## OSiMe3/OH-terminated a-SiO2 (2.1 and 2.1 groups/nm², respectively), band of the antisymmetric Si-C stretch of CH3 bonded to Si (mixed with the rock of CH3 bonded to Si; 5 modes per cell), cell covering 1.5 square nanometres
PBEsol results
remark: such values missed their lab check in r2SCAN+rVV10; one small patch, and a learned potential made the glass; less sure, as it couples to atoms that were held
harmonic freq. (intensity-weighted avg.): 668 1/cm

## hydroxyl-covered monoclinic HfO2(001) with 7.6 bridged OH groups per nm², band of the bend of OH bonded to three Hf (the higher in wavenumber of 2 such; one mode per cell) at the reacting site before the step O-H* + O-HfCl3* → (O)2HfCl2* + HCl (earlier: HfCl4 binds at O-H and loses Cl as HCl; one surface proton had also moved), cell covering 1.1 square nanometres
rev-vdW-DF2 results
remark: such values missed their lab check in r2SCAN+rVV10
harmonic vibrational frequency: 792 1/cm

## hydroxylated MgO(111) with 13.1 bridging OH groups per nm², gain peak (mostly the O-H stretch of hydrogen-bonded OH bonded to three Mg) in the infrared difference spectrum (after less before, reacting groups only, field normal to the surface, 20 cm-1 line width) of the step O-H* + HfCl4 → O-HfCl3* + HCl, cell covering 0.9 square nanometres
r2SCAN+rVV10 results
remark: such values missed their lab check in r2SCAN+rVV10; the product may have lower forms
harmonic vibrational frequency: 3723 1/cm

## NH2/H-terminated GaN(10-10) (one NH2 on each surface Ga, one H on each surface N), band of the N-H stretch of weakly hydrogen-bonded NH bonded to three Ga (one mode per cell) at the reacting site after the step N-H* + SiMe3(NMe2) → N-SiMe3* + HNMe2, cell covering 1.0 square nanometres
r2SCAN+rVV10 results
remark: the product may have lower forms
harmonic vibrational frequency: 3399 1/cm
harmonic wavenumber with deuterium substituted for hydrogen: 2483 1/cm

## otherwise H-terminated 3C-SiC(001)-(2×1), band of the bend of SiH bonded to two C and Si (the lower in wavenumber of 2 such; one mode per cell) beside the reacting site before the step C2H2(g) → C2H2* (at the two atoms of one dimer (bare Si and bare Si)), cell covering 1.5 square nanometres
rev-vdW-DF2 results
remark: less sure, as it couples to atoms that were held
harmonic vibrational frequency: 616 1/cm

## otherwise H-covered Si(110), band of the Si-H stretch of SiH bonded to three Si (2 modes per cell) at the reacting site after the step SnH4(g) → SnH3* + H* (at two bonded surface atoms (bare Si and bare Si)), 1.3 nm² cell
rev-vdW-DF2 results
remark: the product may have lower forms
harmonic freq. (intensity-weighted avg.): 2081 1/cm

## wurtzite ZnO [P63mc], N on O's site next to interstitial Li, charge 0, Cs symmetry, local vibrational mode: the 3rd highest of 6, mainly a stretch of Zn-N
r2SCAN results
remark: its lab check passed, but had no case like this; may lie within the host's longitudinal optical band
harmonic frequency: 610 1/cm
ν̃_harm (¹⁴N → ¹⁵N at the defect's N): 595 1/cm

## 2H-WS2 [P63/mmc], carbon-nitrogen pair (C_S–N_S), 2H polytype, at the measured lattice, charge -1, C3v symmetry, local vibrational mode: the 2nd highest of 4, shared by the defect's C and N
r2SCAN results
harmonic frequency: 656 1/cm
ν̃_harm (¹⁴N → ¹⁵N at the defect's N): 648 1/cm
harmonic vibrational wavenumber after ¹²C → ¹³C isotopic substitution of the defect's C: 642 1/cm

## bare Mo(110), band of the rock of CH2 bonded to C and Zn (one mode per cell) at the reacting site after the step ZnEt2 → ZnEt* + Et*, 1.1 nm² cell
PBEsol results
remark: such values missed their lab check in r2SCAN+rVV10; the product may have lower forms
harmonic vibrational frequency: 564 1/cm

## Ir(111) (clean), band of the umbrella of CH3 bonded to Si (2 modes per cell) at the reacting site after the step SiMe3* → SiMe2* + Me* (earlier: SiMe3(NMe2) dissociates at its bond to NMe2), cell covering 1.0 square nanometres
r2SCAN+rVV10 results
remark: such values missed their lab check in r2SCAN+rVV10; the product may have lower forms
harmonic freq. (intensity-weighted avg.): 1245 1/cm
harmonic wavenumber with deuterium substituted for hydrogen: 971 1/cm

## H-terminated Ge(100)-(2×1) (one H per dimer atom), band of the rock of CH3 bonded to C (mixed with the skeletal bend at N bonded to two C and Hf; skeletal bend at Hf bonded to Ge and three N; the 3rd highest in wavenumber of 3 such; 2 modes per cell) at the reacting site after the step Ge-H* + Hf(NEtMe)4 → Ge-Hf(NEtMe)3* + HNEtMe, cell covering 1.3 square nanometres
r2SCAN+rVV10 results
remark: the product may have lower forms
harmonic freq. (intensity-weighted avg.): 449 1/cm
harmonic wavenumber with deuterium substituted for hydrogen: 396 1/cm

## GaAs, silicon-vacancy pair (Si_As–V_As), charge 0, C1 symmetry, local vibrational mode: the highest of 3
r2SCAN results
harmonic frequency: 411 1/cm
harmonic wavenumber for a supercell of 64 lattice sites with single-k-point sampling: 411 1/cm
harmonic vibrational frequency with silicon-30 substituted for the defect's silicon-28 atom: 400 1/cm

## NH2/H-terminated AlN(10-10) (one NH2 on each surface Al, one H on each surface N), band of the wag of NH2 bonded to Al (mixed with the bend of NH bonded to Al and Mo; the lower in wavenumber of 2 such; one mode per cell) at the reacting site after the step N-H* + MoO2Cl2 → N-MoO2Cl* + HCl, cell covering 0.9 square nanometres
rev-vdW-DF2 results
remark: the product may have lower forms; less sure, as it couples to atoms that were held
harmonic vibrational frequency: 580 1/cm

## ordered Hf0.5Zr0.5O2 [Pc], native oxygen interstitial (O_i), polar orthorhombic phase, Hf and Zr in alternate (001) planes, charge -2, C1 symmetry, local vibrational mode: the only one
HSE06 at r2SCAN's lattice results
remark: its lab check passed, but had no case like this; may lie within the host's longitudinal optical band
harmonic frequency: 807 1/cm

## α-Al2O3, silicon-oxygen pair (Si_Al–O_i), charge -1, C1 symmetry, local vibrational mode: the 2nd highest of 2, mostly of atoms other than the defect's Si and O
RPBE at r2SCAN's lattice results
remark: its lab check passed, but had no case like this
harmonic wavenumber for a supercell of 80 lattice sites with single-k-point sampling: 953 1/cm

## CuAu-I ordered In0.5Ga0.5As, sulfur-vacancy pair (S_As–V_Ga), In and Ga in alternate (001) planes (the real alloy is mostly random), charge -2, Cs symmetry, local vibrational mode: the highest of 2, mainly a stretch of Ga-S
r2SCAN results
harmonic frequency: 288 1/cm
harmonic wavenumber for a supercell of 64 lattice sites with single-k-point sampling: 291 1/cm
harmonic vibrational wavenumber after ³²S → ³⁴S isotopic substitution at the S atom of the defect: 282 1/cm

## bixbyite In2O3 [Ia-3], titanium-oxygen pair (Ti_In–O_i), charge +2, C1 symmetry, local vibrational mode: the only one found about its light atoms, mainly a stretch of O-O
PBEsol at r2SCAN's lattice results
remark: its lab check passed, but had no case like this; further local modes may be missing
harmonic frequency: 1017 1/cm

## amorphous InGaZnO4 with 6.9 OH per nm², band of the symmetric Si-C stretch of CH3 bonded to Si (one mode per cell) at the reacting site before the step O-H* + O-SiMe2(NMe2)* → (O)2SiMe2* + HNMe2 (earlier: SiMe2(NMe2)2 binds at O-H and loses NMe2 as HNMe2), 1.2 nm² cell
PBEsol results
remark: such values missed their lab check in r2SCAN+rVV10; one small patch, and a learned potential made the glass
harmonic vibrational frequency: 668 1/cm

## clean 2×1-reconstructed Si0.5Ge0.5(001) surface, band of the torsion of BH2 bonded to Si (one mode per cell) at the reacting site after the step BH3(g) → BH2* + H* (at the two atoms of one dimer (bare Si and bare Si)), cell covering 2.5 square nanometres
rev-vdW-DF2 results
remark: the product may have lower forms
harmonic vibrational frequency: 479 1/cm

## diamond (C), sulfur-hydrogen pair (S_C–H_i), charge 0, Cs symmetry, local vibrational mode: the 2nd highest of 3, a bend or wag of H across its bond to S
r2SCAN results
harmonic frequency: 2019 1/cm
harmonic wavenumber with deuterium substituted for the hydrogen atom of the defect: 1476 1/cm

## clean β-Si3N4(0001) surface, band of the rock of CH3 bonded to Si (the 3rd highest in wavenumber of 3 such; one mode per cell) at the reacting site after the step SiMe3(NMe2) → SiMe3* + NMe2*, cell covering 1.5 square nanometres
r2SCAN+rVV10 results
remark: such values missed their lab check in r2SCAN+rVV10; the product may have lower forms
harmonic vibrational frequency: 745 1/cm

## GaP, nitrogen-vacancy pair (N_P–V_Ga), charge -1, C3v symmetry, local vibrational mode: the 2nd highest of 2, in a phonon gap
PBEsol at r2SCAN's lattice results
remark: its lab check passed, but had no case like this; the cell may be too small
harmonic wavenumber for a supercell of 64 lattice sites with single-k-point sampling: 290 1/cm

## rhombohedral LaAlO3 [R-3c], nitrogen-nitrogen pair (N_O–N_O), charge 0, C1 symmetry, local vibrational mode: the only one found about its light atoms
PBEsol at r2SCAN's lattice results
remark: its lab check passed, but had no case like this
harmonic frequency: 804 1/cm

## hydroxylated hexagonal La2O3(0001) at a coverage of 10.0 OH per nm², band of the bend of OH bonded to Hf and two La (the 3rd highest in wavenumber of 4 such; one mode per cell) at the reacting site before the step O-HfCl3* + H2O → O-HfCl2(OH)* + HCl (earlier: HfCl4 binds at O-H and loses Cl as HCl), cell covering 1.2 square nanometres
r2SCAN+rVV10 results
remark: such values missed their lab check in r2SCAN+rVV10; one of several forms of this termination; less sure, as it couples to atoms that were held
harmonic vibrational frequency: 724 1/cm
harmonic wavenumber with deuterium substituted for hydrogen: 531 1/cm